Simulation summary

| formula | system | method | remark | result |
|---|---|---|---|---|
| aqueous cleavage of the Si-N bond of the silicon oxynitride cluster model Si(OSiH₃)₂(NH₂)-NHSiH₃ by two HF | 1 M pre-complexed etchant, +3 explicit H2O, associative route | PBE0-D3(BJ)/SMD//B3LYP-D4 | this method missed its lab check; probably overstates the barrier, as another protonated group would leave first; rough, as its top isn't a saddle; ωB97M-V's Si-N barriers are far below those from measured etch rates | ΔG‡(25 °C, largest rise from reactants or any earlier minimum) 22.8 kJ mol⁻¹; decadic logarithm of the Eyring–Polanyi rate per bond in s⁻¹ at 25 °C with the pre-formed etchant complex at 1 mol dm⁻³ 8.8 |
| F⁻ attack on the Si-N bond of SiF₂-NH in the SiF₂NH(SiH₂NH)₃ ring, a silicon nitride cluster model, in water | plus 3 explicit H2O, etchant conc. 1 M, proceeding associatively on a path other than the lowest found | ωB97M-V/C-PCM//B3LYP-D4 | this method missed its lab check; ωB97M-V's Si-N barriers are far below those from measured etch rates | ΔG‡(25 °C, largest rise from reactants or any earlier minimum) 72.8 kJ mol⁻¹ |
| acid hydrolysis of the Si–F bond in Si(OH)₃-F by aqueous H₃O⁺ | plus 6 explicit H2O, etchant conc. 1 M, proceeding associatively on a path other than the lowest found | LC-ωPBE-D3(BJ)/SMD//B3LYP-D4 | this method missed its lab check; probably too high, as the hydronium must stay beside the bond | ΔG‡(25 °C, largest rise from reactants or any earlier minimum) 83.4 kJ mol⁻¹ |
| the aqueous cleavage of the Si-Ge bond of Si(GeH3)2(OH)-GeH3 (a cluster model of SiGe) by water (helped by H3PO4) | 3 further explicit waters, etchant at 1 mol/L, direct path with no adduct | r²SCAN-D4/SMD//B3LYP-D4 | this method missed its lab check; ωB97M-V's barriers for Ge and SiGe are far above those from measured etch rates | ΔG‡(25 °C, largest rise from reactants or any earlier minimum) 94.4 kJ mol⁻¹; base-10 logarithm of the per-bond Eyring rate in s⁻¹ at 25 °C and an etchant concentration of 1 mol L⁻¹ -3.8 |
| aqueous-phase reaction of HF₂⁻ with SiH₂(SiH₃)-SiH₃ (Si cluster model) that breaks the Si-Si bond | 4 additional explicit water molecules, 1 M etchant, direct pathway without an adduct, not the lowest path found | r²SCAN-D4/SMD//B3LYP-D4 | this method missed its lab check | ΔG‡(25 °C, largest rise from reactants or any earlier minimum) 104.8 kJ mol⁻¹ |
| aqueous cleavage of the Ge-Ge bond of Ge(OH)2-Ge on an edge of a ten-atom cage cut from germanium and capped with H, as on a (100) face (a cluster model of germanium) by HF2⁻ | 3 additional explicit water molecules, 1 M etchant, direct pathway without an adduct, not the lowest path found | r²SCAN-D4/SMD//B3LYP-D4 | this method missed its lab check; ωB97M-V's barriers for Ge and SiGe are far above those from measured etch rates | ΔG‡(25 °C, largest rise from reactants or any earlier minimum) 100.2 kJ mol⁻¹ |
| the aqueous cleavage of the Ge-Si bond of Ge(SiH3)(OH)F-SiH3 (a cluster model of SiGe) by HF2⁻ | 3 further explicit waters, etchant at 1 mol/L, an alternative to the lowest path found, associative path | PBE0-D3(BJ)/SMD//B3LYP-D4 | this method missed its lab check; rough, as a constrained structure stands in for a saddle; ωB97M-V's barriers for Ge and SiGe are far above those from measured etch rates | ΔG‡(25 °C, largest rise from reactants or any earlier minimum) 140.4 kJ mol⁻¹ |
| aqueous-phase Ge–Ge cleavage reaction of Ge(GeH₃)(OH)₂-GeH₃ (a cluster model for Ge) with HF | no further explicit waters, etchant at 1 mol/L, an alternative to the lowest path found, dissociative path | LC-ωPBE-D3(BJ)/SMD//B3LYP-D4 | this method missed its lab check; ωB97M-V's barriers for Ge and SiGe are far above those from measured etch rates | ΔG‡(25 °C, largest rise from reactants or any earlier minimum) 194.6 kJ mol⁻¹ |
| aqueous reaction between HF and Si(OH)₃-CH₂SiH₃ (a cluster analogue of SiC or SiCO) that breaks the Si–C linkage | dissociative reaction path, 1 M etchant, 6 added explicit waters | r²SCAN-D4/SMD//B3LYP-D4 | this method missed its lab check | ΔG‡(25 °C, largest rise from reactants or any earlier minimum) 137.6 kJ mol⁻¹; base-10 logarithm of the per-bond Eyring rate in s⁻¹ at 25 °C and an etchant concentration of 1 mol L⁻¹ -11.3 |
| cleavage of the SiHF-Si back bond (the Si-Si bond) by aqueous HF₂⁻ and NH₄⁺ on an edge of a ten-atom Si cluster capped with H, representing a Si(100) face | 1 M pre-complexed etchant, +3 explicit H2O, associative route | ωB97M-V/SMD//B3LYP-D4 | this method missed its lab check | ΔG‡(25 °C, largest rise from reactants or any earlier minimum) 59.2 kJ mol⁻¹; decadic logarithm of the Eyring–Polanyi rate per bond in s⁻¹ at 25 °C with the pre-formed etchant complex at 1 mol dm⁻³ 2.4 |
| aqueous-phase Ge–O bond scission by HF + H₃O⁺ in the SiGe model cluster GeH(SiH₃)₂-OH | 1 M pre-complexed etchant, +3 explicit H2O, associative route | r²SCAN-D4/SMD//B3LYP-D4 | this method missed its lab check; rough, as its top isn't a saddle | ΔG‡(25 °C, largest rise from reactants or any earlier minimum) 19.4 kJ mol⁻¹; decadic logarithm of the Eyring–Polanyi rate per bond in s⁻¹ at 25 °C with the pre-formed etchant complex at 1 mol dm⁻³ 9.4 |
| acidic Al–O hydrolysis (cluster: AlCl₂(H₂O)-OAl(OH)₂(H₂O), model for: Al₂O₃, etchant: aq. H₃O⁺) | hydrolysis in 1 M etchant with 3 extra explicit solvent waters | PBE0-D3(BJ)/SMD//B3LYP-D4 | this method missed its lab check; the metal has fewer neighbors than in many solids, so may react far more easily than its film; the metal may hold too few waters; ωB97M-V's barriers on metals are below measured ones; forms with a further bridge, which can be much lower, were left out | ΔG‡(25 °C, largest rise from reactants or any earlier minimum) 30.1 kJ mol⁻¹; base-10 logarithm of the per-bond Eyring rate in s⁻¹ at 25 °C and an etchant concentration of 1 mol L⁻¹ 7.5 |
| W–O bond cleavage in WO₂(OH)-OWO₂OH (a cluster model of WO₃) by HF in aqueous solution | 4 additional explicit waters, etchant concentration 1 mol/L, via initial coordination of the entering group to the metal | r²SCAN-D4/SMD//B3LYP-D4 | this method missed its lab check; the metal has fewer neighbors than in many solids, so may react far more easily than its film; the metal may hold too few waters; ωB97M-V's barriers on metals are below measured ones; forms with a further bridge, which can be much lower, were left out | ΔG‡(25 °C, largest rise from reactants or any earlier minimum) 53.3 kJ mol⁻¹; base-10 logarithm of the per-bond Eyring rate in s⁻¹ at 25 °C and an etchant concentration of 1 mol L⁻¹ 3.5 |
| acidic Si–O hydrolysis (cluster: SiF₃-OSi(OH)₃, model for: SiO₂, etchant: aq. H₃O⁺) | 6 additional explicit water molecules, 1 M etchant, associative mechanism | r²SCAN-D4/SMD//B3LYP-D4 | this method missed its lab check; probably too high, as the hydronium must stay beside the bond | ΔG‡(25 °C, largest rise from reactants or any earlier minimum) 37.5 kJ mol⁻¹; base-10 logarithm of the per-bond Eyring rate in s⁻¹ at 25 °C and an etchant concentration of 1 mol L⁻¹ 6.2 |
| N(CH₃)₄⁺-assisted Si–N cleavage by aqueous OH⁻ in the Si(CH₃)₂(NH₂)-NHSiH₃ model of SiCN | 1 M pre-complexed etchant, +3 explicit H2O, associative route | ωB97M-V/C-PCM//B3LYP-D4 | this method missed its lab check; ωB97M-V's Si-N barriers are far below those from measured etch rates | ΔG‡(25 °C, largest rise from reactants or any earlier minimum) 85.5 kJ mol⁻¹; decadic logarithm of the Eyring–Polanyi rate per bond in s⁻¹ at 25 °C with the pre-formed etchant complex at 1 mol dm⁻³ -2.2 |
| reaction of the OH⁻ anion with Si(GeH₃)(OH)F–GeH₃ (model compound for SiGe) that cleaves the Si–Ge linkage in water | 3 additional explicit water molecules, 1 M etchant, associative mechanism | PBE0-D3(BJ)/SMD//B3LYP-D4 | this method missed its lab check; ωB97M-V's barriers for Ge and SiGe are far above those from measured etch rates | ΔG‡(25 °C, largest rise from reactants or any earlier minimum) 43.0 kJ mol⁻¹; base-10 logarithm of the per-bond Eyring rate in s⁻¹ at 25 °C and an etchant concentration of 1 mol L⁻¹ 5.3 |
| the aqueous cleavage of the Si-O bond of Si(OH)2F-OSi(OH)3 (a cluster model of SiO2) by H3PO4 | 4 further explicit waters, etchant at 1 mol/L, an alternative to the lowest path found, associative path | ωB97M-V/SMD//B3LYP-D4 | this method missed its lab check | ΔG‡(25 °C, largest rise from reactants or any earlier minimum) 69.5 kJ mol⁻¹ |
| Ge–O bond cleavage in Ge(OH)-OGeOH (a cluster model of GeO) by H₃PO₄ in aqueous solution | 3 additional explicit water molecules, 1 M etchant, associative mechanism | r²SCAN-D4/SMD//B3LYP-D4 | this method missed its lab check; counts from a minimum that may not be reached; rough, as its top isn't a saddle | maximum Gibbs energy rise from the reactants or any on- or off-path minimum to a later transition state at 25 °C 33.2 kJ mol⁻¹; base-10 logarithm of the per-bond Eyring rate in s⁻¹ at 25 °C and an etchant concentration of 1 mol L⁻¹ 7.0 |
| reaction in which H₂O₂ oxidizes the Si-Si bond of the silicon model cluster Si(SiH₃)F₂-SiH₃ in water | 1 extra explicit H2O, 1 M etchant, multistep oxidation | PBE0-D3(BJ)/SMD//B3LYP-D4 | this method missed its lab check | ΔG‡(25 °C, largest rise from reactants or any earlier minimum) 104.4 kJ mol⁻¹; base-10 logarithm of the per-bond Eyring rate in s⁻¹ at 25 °C and an etchant concentration of 1 mol L⁻¹ -5.5 |
| the aqueous cleavage of the Si-Br bond of Si(SiH3)3-Br (a cluster model of silicon after a halogen's etch) by F⁻ | 4 further explicit waters, etchant at 1 mol/L, associative path | LC-ωPBE-D3(BJ)/SMD//B3LYP-D4 | this method missed its lab check; rough, as its top isn't a saddle | ΔG‡(25 °C, largest rise from reactants or any earlier minimum) 26.3 kJ mol⁻¹; base-10 logarithm of the per-bond Eyring rate in s⁻¹ at 25 °C and an etchant concentration of 1 mol L⁻¹ 8.2 |
| Si–O bond cleavage in Si(OSiH₃)(OH)₂-OSiH₃ (a cluster model of SiO₂) by H₂O₂ in aqueous solution with the reagent's O–O bond left intact | plus 3 explicit H2O, etchant conc. 1 M, proceeding associatively on a path other than the lowest found | ωB97M-V/C-PCM//B3LYP-D4 | this method missed its lab check | ΔG‡(25 °C, largest rise from reactants or any earlier minimum) 84.7 kJ mol⁻¹ |
| the aqueous oxidation of the Si-C bond of Si(OH)2F-CH3 (a cluster model of a low-k organosilicate) by peracetic acid | 3 further explicit waters, etchant at 1 mol/L, an alternative to the lowest path found, multistep oxidation | ωB97M-V/SMD//B3LYP-D4 | this method missed its lab check; probably too high, as this functional overestimates saddles with a long O-O bond | ΔG‡(25 °C, largest rise from reactants or any earlier minimum) 159.0 kJ mol⁻¹ |
| H₃PO₄-mediated hydrolytic Ge–Ge scission of GeH(GeH₃)(OH)-GeH₃, a cluster model for germanium, in water | 3 additional explicit water molecules, 1 M etchant, direct pathway without an adduct, not the lowest path found | r²SCAN-D4/SMD//B3LYP-D4 | this method missed its lab check; the vibrations don't confirm a saddle; ωB97M-V's barriers for Ge and SiGe are far above those from measured etch rates | ΔG‡(25 °C, largest rise from reactants or any earlier minimum) 144.1 kJ mol⁻¹ |
| aqueous cleavage of the Si-As bond of SiF3-AsH2 (a cluster model of arsenic-doped silicon) by F⁻ | 3 additional explicit water molecules, 1 M etchant, associative mechanism | ωB97M-V/SMD//B3LYP-D4 | this method missed its lab check | ΔG‡(25 °C, largest rise from reactants or any earlier minimum) 47.8 kJ mol⁻¹; base-10 logarithm of the per-bond Eyring rate in s⁻¹ at 25 °C and an etchant concentration of 1 mol L⁻¹ 4.4 |